Simulation summary

formula & case & method & remark & band center of the lowest majority-spin V d-derived CB state above the valence-band maximum [eV] & low-energy edge of the first majority-spin vanadium d level in the conduction band, referenced to the valence band top [eV] & upper edge of the lowest majority-spin V d band in the conduction band, above the VBM [eV] & occupation of the lowest majority-spin V d state in the CB [%] & V-projected weight of the lowest spin-majority V d state in the conduction band [%] \\
\hline
V-doped β-Ga2O3 (C2/m, 1.67% of Ga sites substituted, 6.3×10²⁰ cm⁻³) & ordered array of neutral impurities, 6 nearest-neighbor O, pure host's r2SCAN lattice, spin-orbit coupling neglected & LAK on r2SCAN geometries & not checked against measurements & 3.60 & 3.60 & 3.61 & 0.0 & 88 \\